compound & symmetry & theory & result \\
\hline
C$_{2}$H$_{6}$SeSCl$_{2}$ & P2$_{1}$, monoclinic & r2SCAN+rVV10 & effective mass of electrons in the [10$\bar{1}$] direction 3.1 m_e; effective electron mass in the b direction 4.2 m_e; electron effective mass along an axis tilted 13 degrees from [101] 6.7 m_e \\
C$_{16}$H$_{13}$N$_{3}$S$_{2}$ & P2$_{1}$, monoclinic & r2SCAN+rVV10 & effective electron mass in the b direction 2.7 m_e; electron m* at 2° relative to the a axis 4.6 m_e; effective mass of electrons at an angle of 2° to the normal of the ab plane 45 m_e \\
TlBaAsS4 & P21/m & r2SCAN+rVV10 & electron effective mass along an axis tilted 5 degrees from [10$\bar{1}$] 0.43 m_e; effective electron mass in the b direction 0.51 m_e; electron effective mass along an axis tilted 21 degrees from [101] 1.0 m_e \\
PaThSbN$_{2}$ & I4mm, tetragonal & r²SCAN & in-plane (ab) electron effective mass 0.68 m_e; m$_{e}$*[001] 0.93 m_e \\
CuLaSrS$_{3}$ & Pnma, orthorhombic & r²SCAN & effective electron mass in the b direction 0.55 m_e; electron effective mass along [100] 1.3 m_e; m$_{e}$*[001] 2.2 m_e \\
HoLiK$_{2}$Cl$_{6}$ & P2$_{1}$/c, monoclinic & r2SCAN+rVV10 & effective electron mass in the b direction 4.9 m_e; effective mass of electrons at an angle of 15° to the normal of the ab plane 5.5 m_e; electron m* at 15° relative to the a axis 13 m_e \\
GaGeI & Cmcm, orthorhombic & r2SCAN+rVV10 & electron effective mass along [100] 0.11 m_e; m$_{e}$*[001] 0.44 m_e; effective electron mass in the b direction 0.45 m_e \\
C$_{8}$H$_{9}$BrF$_{3}$NO & P1, triclinic & r2SCAN+rVV10 & effective electron mass at 13° to the b* axis 1.3 m_e; electron effective mass along [100] 7.9 m_e \\
C$_{12}$H$_{12}$CuN$_{2}$O$_{6}$ & Cc, monoclinic & r2SCAN+rVV10 & electron effective mass along [100] 35 m_e \\
MoCuF$_{6}$ & P$\bar{1}$, triclinic & r2SCAN+U & electron effective mass along an axis tilted 2 degrees from [101] 6.3 m_e; effective electron mass at 9° to the b* axis 11 m_e; electron effective mass along an axis tilted 10 degrees from [10$\bar{1}$] 47 m_e \\
Ag5Cl2F3 & C2/m & r²SCAN & effective electron mass at 7° to the a* axis 0.33 m_e; effective electron mass in the b direction 0.34 m_e; electron m* at 7° relative to the c axis 0.38 m_e \\
ZnMg$_{2}$SeS$_{2}$ & Cmc2$_{1}$, orthorhombic & r²SCAN & m$_{e}$*[001] 0.23 m_e; electron effective mass along [100] 0.25 m_e; effective electron mass in the b direction 0.25 m_e \\